compound, symmetry, system, functional, remark, quadrupole coupling eQVzz/h of ⁴⁷Ti [MHz]
rutile TiO₂, No. 136, "Co incorporated on the Ti sublattice, charge +2, spin 3/2, about Cs symmetry, nucleus: Ti with 6 O at 1.82 to 2.17 Å, 2.17 Å from the atom with the most spin", DD-PBE0 on HSE06 geometries, "not checked against measurements; a lower, rearranged state exists", 22.2